Relaxed structures from a DFT study of Al(C2H5)3 adsorbed on Al/Ni-terminated NiAl(110) precovered with 2.4 acac per nm²

They can include metastable forms and reference structures, such as a clean host or a free molecule. Learned potentials proposed many of the starting structures, and made any amorphous part.

A slab (Al57C26H43Ni56O8), relaxed in rev-vdW-DF2 with the first 56 atoms held:
190
Lattice="14.112 0 0 -4.704 11.6418 0 0 0 27.5" pbc="T T F"
Ni 0 0 6
Ni 7.056 0 6
Al 4.704 0.832 6
Al 11.76 0.832 6
Ni 2.352 1.663 6
Ni 9.408 1.663 6
Al 0 2.495 6
Al 7.056 2.495 6
Ni 4.704 3.326 6
Ni 11.76 3.326 6
Al 2.352 4.158 6
Al 9.408 4.158 6
Ni 0 4.989 6
Ni 7.056 4.989 6
Al -2.352 5.821 6
Al 4.704 5.821 6
Ni 2.352 6.652 6
Ni 9.408 6.652 6
Al 0 7.484 6
Al 7.056 7.484 6
Ni -2.352 8.316 6
Ni 4.704 8.316 6
Al 2.352 9.147 6
Al 9.408 9.147 6
Ni 0 9.979 6
Ni 7.056 9.979 6
Al -2.352 10.81 6
Al 4.704 10.81 6
Ni 3.528 0 8.037
Ni 10.584 0 8.037
Al 1.176 0.832 8.037
Al 8.232 0.832 8.037
Ni 5.88 1.663 8.037
Ni 12.936 1.663 8.037
Al 3.528 2.495 8.037
Al 10.584 2.495 8.037
Ni 1.176 3.326 8.037
Ni 8.232 3.326 8.037
Al -1.176 4.158 8.037
Al 5.88 4.158 8.037
Ni 3.528 4.989 8.037
Ni 10.584 4.989 8.037
Al 1.176 5.821 8.037
Al 8.232 5.821 8.037
Ni -1.176 6.652 8.037
Ni 5.88 6.652 8.037
Al 3.528 7.484 8.037
Al 10.584 7.484 8.037
Ni 1.176 8.316 8.037
Ni 8.232 8.316 8.037
Al -1.176 9.147 8.037
Al 5.88 9.147 8.037
Ni -3.528 9.979 8.037
Ni 3.528 9.979 8.037
Al 1.176 10.81 8.037
Al 8.232 10.81 8.037
Ni 7.012 0.014 9.992
Al 0.039 2.5 9.979
Ni 11.776 3.303 10.018
Al 2.385 4.159 10.028
Ni 0.024 4.968 9.991
Al 4.714 5.813 10.005
Al 11.755 5.803 10.05
Ni 2.363 6.676 9.989
Al 0.016 7.485 10.022
Al 7.047 7.499 10.017
Ni 4.695 8.329 10.034
Al 2.322 9.167 10.026
Al 4.641 10.806 9.991
Al 4.683 0.8 10.082
Al 11.744 0.82 10.075
Ni 2.412 1.657 10.066
Ni 9.413 1.71 10.134
Al 7.073 2.511 10.098
Al 9.412 4.175 10.089
Ni 7.064 4.966 10.116
Ni 9.422 6.692 10.09
Al 9.448 9.173 10.055
Ni 7.011 10 10.074
Al -2.386 10.783 10.137
Ni 9.384 11.635 10.088
Ni 4.723 3.313 10.178
Ni -2.331 8.29 10.17
Ni -0.097 9.948 10.208
Ni 8.163 8.468 11.85
Ni 13.046 1.72 11.87
Ni 1.215 3.341 11.907
Ni 3.558 5.034 11.897
Ni -1.039 6.548 11.871
Ni 5.829 6.683 11.895
Ni 1.24 8.274 11.935
Ni 3.493 9.956 11.944
Ni 5.712 11.539 11.873
Ni 5.846 1.669 11.962
Ni 10.793 4.695 12.009
Ni 3.458 0 12.127
Al 8.144 0.799 12.111
Al 1.173 0.937 12.087
Ni 8.279 3.373 12.11
Al 1.245 5.802 12.143
Al 8.123 5.96 12.121
Al -1.05 4.111 12.172
Al 10.575 7.314 12.24
Al 3.529 7.474 12.18
Ni -3.821 10.178 12.168
Al 1.191 10.82 12.167
Al 10.74 2.31 12.317
Al 3.519 2.523 12.41
Al 5.888 4.189 12.414
Al 5.811 9.102 12.426
Al 8.039 10.948 12.43
Al -1.018 8.899 12.592
O 9.419 6.314 13.428
O -2.637 8.323 13.541
C 10.045 5.024 13.797
C 8.916 4.075 14.033
C -3.49 9.357 14.018
C -1.467 10.992 14.032
O 10.32 2.148 14.101
C -2.917 10.646 14.082
O 3.477 3.086 14.167
O 5.886 4.428 14.246
O 6.142 9.293 14.226
O -0.612 9.825 14.192
O 8.014 11.413 14.219
C 9.148 2.724 14.356
H 8.039 4.509 14.525
H 1.704 7.948 14.513
H -0.489 6.578 14.646
H 8.799 8.274 14.59
H -3.536 11.385 14.604
H 0.955 5.598 14.881
H 11.67 6.007 14.855
H 4.578 0.736 15.033
H 8.195 0.89 14.981
H 2.855 1.181 15.048
C 10.924 5.219 15.016
C 9.591 8.898 15.021
C 3.555 0.348 15.115
H 3.591 9.633 15.117
H 7.205 2.368 15.247
H 1.144 3.206 15.249
C 3.215 3.744 15.235
H 6.431 6.845 15.207
C 12.113 0.061 15.316
C 8.223 1.956 15.254
H 11.45 4.282 15.25
C 5.352 5.016 15.264
C 0.375 6.437 15.318
C 5.676 9.901 15.268
H 12.813 2.066 15.375
C 1.182 7.723 15.47
H 9.133 9.76 15.515
C 4.074 4.728 15.751
H 10.121 8.308 15.787
C 4.399 9.374 15.828
C 6.3 11.016 15.834
H 10.302 5.499 15.89
C 6.209 6.045 15.937
H 4.418 8.277 15.873
C 1.955 3.39 15.972
Al 0.095 9.328 15.964
H 1.948 11.175 16.021
C 12.701 1.218 16.07
H -1.283 11.513 16.104
H 7.177 5.602 16.225
H 1.993 7.571 16.209
H 8.623 2.01 16.284
H -0.027 6.084 16.284
H 13.711 0.947 16.423
H 2.119 2.457 16.538
H 3.745 5.259 16.644
H -2.028 8.005 16.576
H 1.66 4.171 16.682
H 5.734 6.476 16.827
H 4.151 9.798 16.808
C 1.303 10.711 16.792
H 5.866 11.411 16.752
H 12.091 1.516 16.931
C -1.483 8.82 17.089
H 4.992 0.976 17.239
H -2.222 9.631 17.224
H 1.991 10.052 17.36
C 5.508 0.154 17.759
H 6.329 0.621 18.332
H -0.301 7.484 18.373
C -1.018 8.317 18.469
H 0.092 11.391 18.497
H -0.502 9.108 19.037
H -1.845 7.954 19.103

A slab (Al57C26H43Ni56O8), relaxed in rev-vdW-DF2 with the first 56 atoms held:
190
Lattice="14.112 0 0 -4.704 11.6418 0 0 0 27.5" pbc="T T F"
Ni 0 0 6
Ni 7.056 0 6
Al 4.704 0.832 6
Al 11.76 0.832 6
Ni 2.352 1.663 6
Ni 9.408 1.663 6
Al 0 2.495 6
Al 7.056 2.495 6
Ni 4.704 3.326 6
Ni 11.76 3.326 6
Al 2.352 4.158 6
Al 9.408 4.158 6
Ni 0 4.989 6
Ni 7.056 4.989 6
Al -2.352 5.821 6
Al 4.704 5.821 6
Ni 2.352 6.652 6
Ni 9.408 6.652 6
Al 0 7.484 6
Al 7.056 7.484 6
Ni -2.352 8.316 6
Ni 4.704 8.316 6
Al 2.352 9.147 6
Al 9.408 9.147 6
Ni 0 9.979 6
Ni 7.056 9.979 6
Al -2.352 10.81 6
Al 4.704 10.81 6
Ni 3.528 0 8.037
Ni 10.584 0 8.037
Al 1.176 0.832 8.037
Al 8.232 0.832 8.037
Ni 5.88 1.663 8.037
Ni 12.936 1.663 8.037
Al 3.528 2.495 8.037
Al 10.584 2.495 8.037
Ni 1.176 3.326 8.037
Ni 8.232 3.326 8.037
Al -1.176 4.158 8.037
Al 5.88 4.158 8.037
Ni 3.528 4.989 8.037
Ni 10.584 4.989 8.037
Al 1.176 5.821 8.037
Al 8.232 5.821 8.037
Ni -1.176 6.652 8.037
Ni 5.88 6.652 8.037
Al 3.528 7.484 8.037
Al 10.584 7.484 8.037
Ni 1.176 8.316 8.037
Ni 8.232 8.316 8.037
Al -1.176 9.147 8.037
Al 5.88 9.147 8.037
Ni -3.528 9.979 8.037
Ni 3.528 9.979 8.037
Al 1.176 10.81 8.037
Al 8.232 10.81 8.037
Ni 7.023 0.007 9.995
Ni 2.401 1.626 10.025
Al 0.062 2.51 9.979
Ni 4.753 3.285 10.037
Ni 11.804 3.311 10.02
Al 2.41 4.158 10.05
Ni 0.056 4.967 10.022
Al -0.016 7.478 9.978
Al 2.331 9.164 10.007
Al 4.655 10.796 9.977
Al 4.687 0.781 10.05
Al 11.767 0.818 10.07
Ni 9.438 1.707 10.115
Al 7.102 2.501 10.096
Al 9.418 4.188 10.075
Al -2.338 5.81 10.055
Al 4.707 5.809 10.089
Ni 2.337 6.664 10.077
Ni 9.419 6.701 10.103
Al 7.011 7.461 10.089
Ni -2.353 8.284 10.139
Ni 4.703 8.29 10.127
Al 9.436 9.174 10.057
Ni -0.078 9.973 10.064
Ni 7.012 9.977 10.085
Al -2.391 10.759 10.117
Ni 9.396 11.638 10.084
Ni 7.026 4.952 10.251
Ni 1.072 8.358 11.84
Ni 5.88 1.562 11.927
Ni 13.096 1.736 11.862
Ni 1.256 3.319 11.943
Ni -1.021 6.604 11.897
Ni 8.187 8.471 11.874
Ni 3.497 9.992 11.926
Ni 5.72 11.548 11.853
Ni 3.728 4.726 12.018
Ni 10.836 4.706 11.992
Al 8.173 0.805 12.117
Al 1.203 0.915 12.081
Al 3.58 2.369 12.118
Ni 8.39 3.338 12.095
Al 8.161 5.963 12.133
Ni -1.226 11.502 12.102
Al -1.007 4.136 12.197
Al 1.235 5.819 12.233
Ni 5.746 6.64 12.166
Al 3.393 7.588 12.164
Ni -3.802 10.172 12.175
Al 1.188 10.776 12.155
Al 10.792 2.314 12.279
Al 10.619 7.35 12.268
Al 5.819 9.146 12.437
Al 8.058 10.953 12.371
Al 5.98 3.925 12.45
Al -0.933 8.876 12.951
O 9.475 6.291 13.433
O 2.507 6.494 13.465
O -2.642 8.372 13.629
C 10.132 5.008 13.792
C 3.538 5.512 13.809
C 9.042 4.019 14.026
O 10.482 2.12 14.08
C 4.764 6.325 14.062
C -3.525 9.41 14.055
C -2.985 10.715 14.116
C -1.543 11.09 14.058
O 6.123 4.393 14.241
O 7.993 11.391 14.154
O 5.981 9.349 14.259
C 9.309 2.679 14.36
O -0.692 9.963 14.439
H 8.142 4.397 14.513
C 5.954 5.691 14.466
H 8.713 8.375 14.524
H 4.581 7.291 14.552
H -3.636 11.445 14.613
H 2.788 1.483 14.706
H 2.14 4.163 14.766
H -2.362 6.022 14.824
H 4.494 0.974 14.851
H -0.365 6.602 14.935
C 3.453 0.641 14.956
H 8.346 0.841 14.965
C 3.089 4.673 14.99
C 11.026 5.218 14.995
C 9.526 8.925 15.013
H 3.847 3.913 15.227
H 11.58 4.294 15.215
C 12.15 0.087 15.265
C 8.396 1.901 15.258
H 13.061 2.012 15.282
H 7.387 2.332 15.29
H 7.912 6.178 15.311
H 3.54 9.553 15.267
C 5.615 10.012 15.31
H 1.683 7.936 15.355
C 6.843 6.337 15.491
H 6.654 7.415 15.548
H 9.1 9.76 15.577
H 10.017 8.248 15.732
C 6.32 11.103 15.823
H 2.945 5.323 15.874
H 10.416 5.475 15.884
H 1.779 11.44 15.931
H 3.267 0.37 16.011
C 12.829 1.207 15.997
C 0.044 6.656 15.961
C 4.371 9.543 15.995
H 0.593 5.71 16.12
C 0.902 7.914 16.137
H 8.822 1.926 16.279
H 4.482 8.5 16.334
Al -0.076 9.655 16.27
H -0.324 0.846 16.408
H 6.599 5.878 16.467
H -0.82 6.646 16.648
H 12.223 1.597 16.823
C 1.221 11.091 16.823
H 5.944 11.529 16.752
H -2.377 8.695 16.94
H 4.1 10.168 16.853
H 4.868 1.364 17.129
H 1.457 7.848 17.096
C -1.74 9.489 17.375
H -2.369 10.401 17.371
H 1.967 10.514 17.404
C 5.51 0.657 17.677
H 6.375 1.242 18.04
H 4.943 0.345 18.569
C -1.401 9.109 18.829
H -0.817 8.175 18.873
H -0.791 9.885 19.319
H -2.294 8.958 19.46

A slab (Al57C26H43Ni56O8), relaxed in rev-vdW-DF2 with the first 56 atoms held:
190
Lattice="14.112 0 0 -4.704 11.6418 0 0 0 27.5" pbc="T T F"
Ni 0 0 6
Ni 7.056 0 6
Al 4.704 0.832 6
Al 11.76 0.832 6
Ni 2.352 1.663 6
Ni 9.408 1.663 6
Al 0 2.495 6
Al 7.056 2.495 6
Ni 4.704 3.326 6
Ni 11.76 3.326 6
Al 2.352 4.158 6
Al 9.408 4.158 6
Ni 0 4.989 6
Ni 7.056 4.989 6
Al -2.352 5.821 6
Al 4.704 5.821 6
Ni 2.352 6.652 6
Ni 9.408 6.652 6
Al 0 7.484 6
Al 7.056 7.484 6
Ni -2.352 8.316 6
Ni 4.704 8.316 6
Al 2.352 9.147 6
Al 9.408 9.147 6
Ni 0 9.979 6
Ni 7.056 9.979 6
Al -2.352 10.81 6
Al 4.704 10.81 6
Ni 3.528 0 8.037
Ni 10.584 0 8.037
Al 1.176 0.832 8.037
Al 8.232 0.832 8.037
Ni 5.88 1.663 8.037
Ni 12.936 1.663 8.037
Al 3.528 2.495 8.037
Al 10.584 2.495 8.037
Ni 1.176 3.326 8.037
Ni 8.232 3.326 8.037
Al -1.176 4.158 8.037
Al 5.88 4.158 8.037
Ni 3.528 4.989 8.037
Ni 10.584 4.989 8.037
Al 1.176 5.821 8.037
Al 8.232 5.821 8.037
Ni -1.176 6.652 8.037
Ni 5.88 6.652 8.037
Al 3.528 7.484 8.037
Al 10.584 7.484 8.037
Ni 1.176 8.316 8.037
Ni 8.232 8.316 8.037
Al -1.176 9.147 8.037
Al 5.88 9.147 8.037
Ni -3.528 9.979 8.037
Ni 3.528 9.979 8.037
Al 1.176 10.81 8.037
Al 8.232 10.81 8.037
Al 4.683 0.825 10.046
Al 11.758 0.834 10.017
Ni 9.382 1.677 10.019
Al 7.041 2.487 10.034
Ni 11.762 3.343 10.044
Al 2.353 4.163 10.026
Ni -0.001 5.009 10.021
Ni 7.051 4.973 10.037
Al 4.696 5.815 10.049
Ni 9.427 6.645 10.024
Ni 2.361 6.658 10.035
Al 0.005 7.485 10.039
Al 7.05 7.479 10.018
Ni -2.335 8.293 10.009
Al 2.342 9.137 10.039
Al -2.339 10.813 10.01
Ni 0.025 0.023 10.146
Ni 7.045 0 10.092
Ni 2.355 1.675 10.097
Al 0.016 2.501 10.058
Ni 4.686 3.323 10.109
Al 9.454 4.195 10.098
Al 11.735 5.8 10.108
Ni 4.682 8.312 10.086
Al 9.406 9.164 10.073
Ni 0.019 9.983 10.068
Al 4.696 10.816 10.052
Ni 7.049 9.97 10.151
Ni 3.483 0.007 11.944
Ni 10.562 0.046 11.921
Ni 5.843 1.649 11.903
Ni 12.893 1.682 11.922
Ni 1.26 3.346 11.948
Ni 8.205 3.318 11.88
Ni 3.506 4.985 11.936
Ni 5.843 6.675 11.91
Ni 8.188 8.237 11.923
Ni 1.198 8.293 11.943
Ni -3.428 10.045 11.916
Ni 3.47 9.969 11.912
Ni -1.161 6.657 11.98
Al 10.569 2.482 12.089
Al -1.094 4.139 12.11
Al 8.211 5.83 12.094
Al 10.582 7.533 12.087
Al 1.183 5.822 12.167
Al -1.172 9.135 12.153
Al 8.216 10.857 12.242
Al 5.889 4.187 12.314
Al 5.834 9.159 12.284
Al 8.207 0.842 12.421
Ni 10.651 4.99 12.408
Al 1.138 10.809 12.373
Al 1.149 0.87 12.465
Al 3.552 2.494 12.528
Al 3.511 7.468 12.572
O 8.498 10.161 13.906
O 5.908 4.19 14.132
O 5.692 9.264 14.099
Al -2.015 6.026 14.203
O 1.099 10.58 14.189
O 0.712 0.967 14.278
O 7.921 1.043 14.251
O 3.728 2.309 14.385
H 9.2 4.674 14.386
C 10.298 4.628 14.471
O 3.537 7.362 14.459
H 10.045 2.473 14.637
H 10.389 0.174 14.656
H 11.736 2.966 14.736
H -0.501 3.941 14.788
H 1.147 5.851 14.915
H -3.274 8.242 14.874
C 10.716 3.258 15.022
H 8.608 7.902 15.072
H -1.554 8.33 15.083
C 5.162 9.82 15.136
C 8.809 10.024 15.148
H 6.093 6.574 15.209
C 5.538 4.528 15.314
C -0.781 4.877 15.301
H 10.468 5.398 15.264
C -2.421 7.677 15.287
C 7.438 1.141 15.435
C 1.165 10.804 15.445
C 0.353 0.682 15.472
C 5.683 11.16 15.547
C 3.942 2.624 15.604
H 8.008 3.193 15.625
C 3.635 7.902 15.618
C 0.482 5.587 15.758
C 8.412 8.722 15.782
H 7.319 5.535 15.943
C 6.233 5.723 15.899
C 4.214 9.153 15.907
C 9.369 11.045 15.919
H 6.73 11.093 15.879
C 6.574 0.217 16.037
H 7.327 8.713 15.968
H 0.51 8.845 15.978
H 10.662 3.221 16.126
C 4.624 3.776 16.053
H 2.855 0.862 16.202
H 0.939 2.645 16.152
H -1.368 4.573 16.189
H -0.719 10.096 16.163
C 7.886 2.312 16.269
H 0.247 6.529 16.281
C 0.353 9.882 16.31
H 5.08 11.602 16.35
H -0.751 2.205 16.448
C 0.283 1.82 16.451
H 1.088 4.976 16.453
H 3.077 6.053 16.544
C 3.462 1.654 16.654
H 8.865 2.102 16.727
H 8.94 8.547 16.727
C 3.085 7.122 16.783
C -2.584 7.478 16.799
H 5.868 5.983 16.901
H 3.993 9.574 16.89
H 10.653 6.85 17.04
H 2.048 7.428 16.99
H 9.366 10.889 17
H 6.417 0.352 17.108
H 4.336 1.196 17.14
H 7.167 2.53 17.069
H 4.541 4.005 17.117
H -1.71 6.975 17.242
H -2.717 8.433 17.343
H 2.89 2.171 17.438
H 0.595 9.979 17.377
H 0.509 1.491 17.475
H 3.674 7.307 17.692

A slab (Al57C26H43Ni56O8), relaxed in rev-vdW-DF2 with the first 56 atoms held:
190
Lattice="14.112 0 0 -4.704 11.6418 0 0 0 27.5" pbc="T T F"
Ni 0 0 6
Ni 7.056 0 6
Al 4.704 0.832 6
Al 11.76 0.832 6
Ni 2.352 1.663 6
Ni 9.408 1.663 6
Al 0 2.495 6
Al 7.056 2.495 6
Ni 4.704 3.326 6
Ni 11.76 3.326 6
Al 2.352 4.158 6
Al 9.408 4.158 6
Ni 0 4.989 6
Ni 7.056 4.989 6
Al -2.352 5.821 6
Al 4.704 5.821 6
Ni 2.352 6.652 6
Ni 9.408 6.652 6
Al 0 7.484 6
Al 7.056 7.484 6
Ni -2.352 8.316 6
Ni 4.704 8.316 6
Al 2.352 9.147 6
Al 9.408 9.147 6
Ni 0 9.979 6
Ni 7.056 9.979 6
Al -2.352 10.81 6
Al 4.704 10.81 6
Ni 3.528 0 8.037
Ni 10.584 0 8.037
Al 1.176 0.832 8.037
Al 8.232 0.832 8.037
Ni 5.88 1.663 8.037
Ni 12.936 1.663 8.037
Al 3.528 2.495 8.037
Al 10.584 2.495 8.037
Ni 1.176 3.326 8.037
Ni 8.232 3.326 8.037
Al -1.176 4.158 8.037
Al 5.88 4.158 8.037
Ni 3.528 4.989 8.037
Ni 10.584 4.989 8.037
Al 1.176 5.821 8.037
Al 8.232 5.821 8.037
Ni -1.176 6.652 8.037
Ni 5.88 6.652 8.037
Al 3.528 7.484 8.037
Al 10.584 7.484 8.037
Ni 1.176 8.316 8.037
Ni 8.232 8.316 8.037
Al -1.176 9.147 8.037
Al 5.88 9.147 8.037
Ni -3.528 9.979 8.037
Ni 3.528 9.979 8.037
Al 1.176 10.81 8.037
Al 8.232 10.81 8.037
Al 4.684 0.831 10.045
Al 11.747 0.833 10.016
Ni 9.38 1.679 10.015
Al 7.036 2.487 10.035
Ni 11.759 3.337 10.045
Al 2.356 4.167 10.024
Ni 0.005 5.003 10.017
Ni 7.049 4.968 10.032
Al 4.699 5.816 10.048
Ni 2.362 6.669 10.045
Ni 9.423 6.654 10.04
Al -0.002 7.481 10.028
Al 7.055 7.481 10.036
Ni -2.335 8.295 10.01
Al 2.344 9.148 10.05
Al -2.336 10.819 10.011
Al 4.695 10.824 10.033
Ni 7.04 0.012 10.08
Ni 2.355 1.681 10.08
Al 0.014 2.495 10.056
Ni 4.684 3.328 10.1
Al 9.45 4.195 10.105
Al 11.738 5.795 10.108
Ni 4.683 8.319 10.096
Al 9.4 9.165 10.082
Ni 0.013 9.989 10.065
Ni 0.028 0.017 10.155
Ni 7.037 9.959 10.16
Ni 3.483 0.041 11.948
Ni 10.52 0.038 11.926
Ni 5.828 1.659 11.914
Ni 12.875 1.694 11.921
Ni 1.265 3.338 11.94
Ni 8.188 3.297 11.888
Ni 3.511 4.983 11.936
Ni 5.842 6.666 11.918
Ni 1.162 8.296 11.923
Ni -3.395 10.048 11.915
Ni 3.493 10.036 11.904
Ni -1.145 6.651 11.988
Ni 8.198 8.217 11.969
Al 10.549 2.478 12.092
Al -1.09 4.135 12.098
Al 8.205 5.807 12.09
Al 10.619 7.506 12.072
Al 1.187 5.814 12.164
Al -1.169 9.142 12.155
Al 8.168 10.906 12.179
Al 5.891 4.177 12.346
Al 5.812 9.156 12.325
Ni 10.658 4.99 12.424
Al 1.137 10.812 12.365
Al 1.14 0.874 12.455
Al 8.177 0.86 12.523
Al 3.502 7.486 12.452
Al 3.544 2.502 12.596
O 8.662 9.867 13.63
O 5.852 4.137 14.176
Al -1.918 5.883 14.213
O 5.834 9.294 14.172
O 1.032 10.669 14.197
O 0.591 0.868 14.265
O 3.437 7.669 14.307
O 7.927 1.016 14.378
H 9.211 4.769 14.421
O 3.539 2.405 14.484
C 10.303 4.634 14.489
H 9.885 2.501 14.628
H 10.767 0.214 14.71
H 11.612 2.866 14.702
H -0.509 3.655 14.656
H 5.931 6.705 14.81
H 9.162 7.58 14.779
H 1.208 5.564 14.916
C 8.958 9.697 14.89
C 10.62 3.226 15.01
H -2.708 8.287 15.01
C 5.225 9.957 15.101
C -0.736 4.578 15.218
C 5.349 4.716 15.215
H 10.542 5.37 15.297
H -1.033 7.895 15.29
C 3.232 8.447 15.309
H -1.396 10.937 15.294
C 0.702 11.23 15.305
C 0.204 0.431 15.402
C 7.254 1.31 15.432
C -2.056 7.49 15.409
H 7.597 8.149 15.358
C 8.679 8.334 15.426
H 1.17 8.01 15.527
C 3.64 2.947 15.637
H 7.949 3.32 15.612
C 6.002 5.988 15.65
C 5.897 11.199 15.589
C 0.559 5.192 15.73
C 4.013 9.559 15.661
C 9.387 10.716 15.73
H 7.076 5.812 15.828
C 6.109 0.642 15.895
C 4.314 4.147 15.947
H -0.502 9.614 16.031
C -0.541 10.708 15.958
H 6.892 10.96 15.992
H 10.585 3.175 16.114
H -1.345 4.256 16.084
C 2.057 8.111 16.17
H 10.008 0.086 16.345
H 0.34 2.41 16.259
C 7.752 2.459 16.266
H 1.178 4.479 16.306
H 12.885 1.603 16.434
H 0.351 6.042 16.395
H 2.486 1.324 16.454
C -0.133 1.446 16.459
H 5.54 6.423 16.546
H 9.022 8.215 16.461
H 3.639 10.163 16.488
H 2.225 7.131 16.641
H 5.705 1.01 16.837
C 3.001 2.225 16.796
H 8.704 2.192 16.751
H 9.374 10.481 16.796
H 4.096 4.586 16.923
C -2.343 7.241 16.895
H 1.879 8.864 16.949
H 7.027 2.743 17.038
H -0.715 11.139 16.95
H 10.766 6.811 17.056
H 2.293 2.886 17.316
H -1.626 6.528 17.334
H 0.121 1.086 17.466
H 3.772 1.948 17.532
H -2.293 8.165 17.501

A slab (Al57C26H43Ni56O8), relaxed in rev-vdW-DF2 with the first 56 atoms held:
190
Lattice="14.112 0 0 -4.704 11.6418 0 0 0 27.5" pbc="T T F"
Ni 0 0 6
Ni 7.056 0 6
Al 4.704 0.832 6
Al 11.76 0.832 6
Ni 2.352 1.663 6
Ni 9.408 1.663 6
Al 0 2.495 6
Al 7.056 2.495 6
Ni 4.704 3.326 6
Ni 11.76 3.326 6
Al 2.352 4.158 6
Al 9.408 4.158 6
Ni 0 4.989 6
Ni 7.056 4.989 6
Al -2.352 5.821 6
Al 4.704 5.821 6
Ni 2.352 6.652 6
Ni 9.408 6.652 6
Al 0 7.484 6
Al 7.056 7.484 6
Ni -2.352 8.316 6
Ni 4.704 8.316 6
Al 2.352 9.147 6
Al 9.408 9.147 6
Ni 0 9.979 6
Ni 7.056 9.979 6
Al -2.352 10.81 6
Al 4.704 10.81 6
Ni 3.528 0 8.037
Ni 10.584 0 8.037
Al 1.176 0.832 8.037
Al 8.232 0.832 8.037
Ni 5.88 1.663 8.037
Ni 12.936 1.663 8.037
Al 3.528 2.495 8.037
Al 10.584 2.495 8.037
Ni 1.176 3.326 8.037
Ni 8.232 3.326 8.037
Al -1.176 4.158 8.037
Al 5.88 4.158 8.037
Ni 3.528 4.989 8.037
Ni 10.584 4.989 8.037
Al 1.176 5.821 8.037
Al 8.232 5.821 8.037
Ni -1.176 6.652 8.037
Ni 5.88 6.652 8.037
Al 3.528 7.484 8.037
Al 10.584 7.484 8.037
Ni 1.176 8.316 8.037
Ni 8.232 8.316 8.037
Al -1.176 9.147 8.037
Al 5.88 9.147 8.037
Ni -3.528 9.979 8.037
Ni 3.528 9.979 8.037
Al 1.176 10.81 8.037
Al 8.232 10.81 8.037
Al -0.012 2.484 10.035
Al 7.064 2.508 10.03
Ni 4.69 3.321 10.014
Ni 11.764 3.313 10.008
Al 9.418 4.158 10.036
Ni 0.011 4.996 10.044
Ni 7.084 5.013 10.048
Al 4.716 5.822 10.019
Al 11.754 5.808 10.049
Al -0.008 7.479 10.03
Al 7.06 7.494 10.05
Ni -2.375 8.292 10.05
Ni 4.69 8.306 10.048
Al 9.409 9.148 10.049
Ni 0.01 9.984 10.028
Ni 7.061 9.99 10.006
Al -2.359 10.791 10.027
Al 4.72 10.815 10.043
Ni 0.02 0.007 10.069
Ni 7.066 0.01 10.125
Al 4.697 0.824 10.06
Al 11.766 0.829 10.055
Ni 2.336 1.646 10.132
Ni 9.395 1.651 10.066
Al 2.347 4.147 10.075
Ni 2.354 6.651 10.125
Al 2.356 9.152 10.055
Ni 9.409 6.652 10.164
Ni 5.906 1.675 11.897
Ni 1.121 3.266 11.927
Ni 8.252 3.341 11.923
Ni 3.579 5.025 11.907
Ni 10.576 4.968 11.945
Ni -1.169 6.635 11.923
Ni 5.86 6.654 11.922
Ni 1.161 8.3 11.902
Ni 8.24 8.322 11.937
Ni -3.515 9.981 11.945
Ni 3.557 9.996 11.919
Ni -1.23 11.6 11.915
Ni 10.596 -0.001 11.963
Ni 12.958 1.649 11.967
Al 5.891 4.154 12.129
Al 10.606 2.497 12.155
Al -1.195 4.142 12.168
Al -1.175 9.126 12.152
Al 5.905 9.154 12.164
Al 8.229 10.789 12.177
Al 3.57 2.51 12.298
Al 8.271 0.842 12.4
Al 1.172 5.772 12.356
Al 8.212 5.806 12.415
Al 3.544 7.508 12.41
Al 10.613 7.478 12.408
Al 1.162 10.789 12.364
Al 1.164 0.799 12.548
O 3.304 2.368 14.107
O 8.055 0.882 14.245
O 1.275 5.869 14.192
O 1.073 10.81 14.214
O 8.106 5.91 14.264
O 10.531 7.392 14.253
O 3.485 7.632 14.257
O 1.056 0.688 14.418
H 7.569 3.565 14.683
H 3.623 4.889 14.858
C 7.348 1.513 15.12
H 12.252 1.823 15.088
H -1.194 6.333 15.13
H 5.72 6.753 15.086
C 2.885 2.927 15.188
H 11.051 3.101 15.213
C 0.914 6.529 15.235
C 7.831 6.691 15.249
H 3.556 10.104 15.231
C 0.76 11.517 15.24
C 10.003 7.929 15.294
C 2.87 8.1 15.286
H -3.172 9.814 15.348
H -1.323 11.194 15.258
C 7.826 2.873 15.513
H 8.928 2.917 15.549
C 1.061 1.264 15.566
C 6.162 1.013 15.668
C 3.639 4.129 15.661
C 11.668 2.411 15.816
H 4.696 3.853 15.808
C 1.658 7.588 15.779
C 8.711 7.654 15.76
C 1.817 2.398 15.918
C -0.383 6.109 15.852
C 6.475 6.518 15.861
H -0.389 5.016 15.986
C -3.252 8.927 16.004
C 3.529 9.269 15.955
C -0.478 11.083 15.961
H 6.32 5.465 16.139
H -2.238 8.522 16.121
H 13.514 0.038 16.183
H 10.261 0.787 16.154
H 4.577 9.025 16.188
H -0.402 10.012 16.2
H 12.374 3.045 16.376
H 7.354 3.252 16.432
H 5.728 1.567 16.5
C 0.224 0.608 16.633
H 3.23 4.556 16.586
H 10.648 5.238 16.607
H 8.381 8.201 16.643
H 6.319 7.157 16.74
H 1.26 8.055 16.68
C 10.82 1.534 16.752
H -0.59 6.607 16.808
H 4.032 0.022 16.872
H 1.612 2.841 16.894
H 3.009 9.591 16.867
H -3.657 9.222 16.98
H -3.844 11.552 17.203
H -0.172 1.346 17.342
H 11.479 0.927 17.403
C 10.705 5.235 17.707
Al 9.493 2.462 17.889
H 11.699 4.842 17.973
H 10.674 6.288 18.035
H 7.772 0.578 18.122
H 8.599 4.842 18.088
C 9.582 4.394 18.335
H 6.337 2.67 18.545
C 8.104 1.383 18.803
C 6.89 2.152 19.347
H 9.636 4.464 19.439
H 8.604 0.853 19.637
H 6.164 1.498 19.86
H 7.19 2.93 20.067
